At the PBEsol on r2SCAN geometries level, Os impurity in Mo3Al (space group Pm-3n, no. 223) (chemical potentials bounded by the elemental phases or spontaneous vacancy formation, competing compounds not considered) (remark: the same calculation in r2SCAN missed its lab check; this route is in doubt) shows an equilibrium activation energy for diffusion by the Mo vacancy mechanism, relative to its most stable site (Mo-rich limit) of 6.48 eV and a Q (V_Mo mechanism, equilibrium, Al-rich, from the most stable site) of 6.16 eV.